Calculated properties

At the LAK on r2SCAN geometries level, an O atom (neighbours In at 2.03 Å (which has 5 O), In at 2.11 Å (5 O), In at 2.19 Å (4 O); 2.59 Å from the defect) at an O vacancy (charge +2; the missing O was bonded to 3 In; nearest metals In at 2.3 Å, In at 2.5 Å, In at 2.8 Å, In at 3.0 Å and In at 3.1 Å) in amorphous In-Ga-Zn-O (In:Ga:Zn = 4:1:1) (remark: such values missed their lab check; a learned potential made the glass) shows a quadrupole coupling C_Q of ¹⁷O of 4.40 MHz and a field-gradient asymmetry η of 0.51.

According to DFT (r2SCAN), an O atom (bonded to 2 Ga and 1 Zn; 3.35 Å from the defect) at an O vacancy (charge +2; the missing O was bonded to 1 In, 2 Ga and 1 Zn; nearest metals In at 2.2 Å, Ga at 2.3 Å, Ga at 2.3 Å, Zn at 2.4 Å and Ga at 3.2 Å) in amorphous In-Ga-Zn-O (In:Ga:Zn = 1:2:1) (remark: not checked against measurements; a learned potential made the glass; includes a lasting rearrangement of the glass; without the cell's charged background, about 0.2 eV higher per unit of positive charge; with the core hole its sign may differ) has an initial-state O 1s binding-energy shift (relative to its element's mean in the defect-free film) of 0.08 eV and an initial-state O 1s binding-energy shift (relative to the same atom without the defect) of -0.04 eV.

At the rev-vdW-DF2 level, dissociation of adsorbed H2 into 2 adsorbed H on Mo(321) precovered with 1.8 ethylbenzene per nm² (1.67 nm² cell, PhEt: ethylbenzene) (remark: this method missed its lab check on clean surfaces' barriers; the clean surface's cell may differ in width) shows an energy of the transition state less that on the clean surface, both relative to the gas of 0.09 eV.

According to ωB97X-D3(BJ), the transition state of the gas-phase ligand exchange B(CH3)3 + GeH4 → BH(CH3)2 + GeH3CH3 (singlet path) has a magnitude of the imaginary frequency of 302 cm-1, a B-Ge distance (additional bond between the two reactants) of 2.34 Å, a B-Ge Mayer bond order (additional bond between the two reactants) of 0.34 and a total Hirshfeld charge on the first reactant's atoms of -0.14 e.